- CaCoAuSiGe in Imm2, 1/1 superlattice: PBEsol energy of formation -0.45 eV/atom
- Hf₃Zr₃Pt₄Ni₂ in P1̄, 2/2 superlattice: r2SCAN energy of formation -0.95 eV/atom
- B1 PbSe: RPA@r²SCAN energy of formation -0.64 eV/atom; vs observed: formation enthalpy = -103 kJ/mol (cubic)
- SrAuAs in P6₃/mmc: AM05 energy of formation -0.91 eV/atom
- MnNi₂Pd₂Cu₃ in P4mm, 1/1 superlattice: PBEsol energy of formation -0.04 eV/atom
- Sc2AuTl in P4/mmm: RPA@r²SCAN energy of formation -0.55 eV/atom
- Mo4IrRhCo2 in P4/mmm, 1 + 1 superlattice: r²SCAN+rVV10 energy of formation -0.03 eV/atom
- BaPd2Ga in R-3m: r2SCAN energy of formation -0.72 eV/atom
- Rh₂PtTi₂Al₂ in R3m, 1/1 superlattice: MS2 (remark: doubtful: it includes the strain energy of another functional's geometry) energy of formation -0.91 eV/atom
- CaAu3Ga in I4mm: HSE06 (remark: doubtful: it includes the strain energy of another functional's geometry) energy of formation -0.48 eV/atom
- CsRbZn2SbP in P3m1, 1 + 1 superlattice: PET-OMat-S (machine-learned potential) energy of formation -0.34 eV/atom
- CdHgAs2P2 in C222, 2 + 2 superlattice: PET-OMAD-S (machine-learned potential) energy of formation 0.00 eV/atom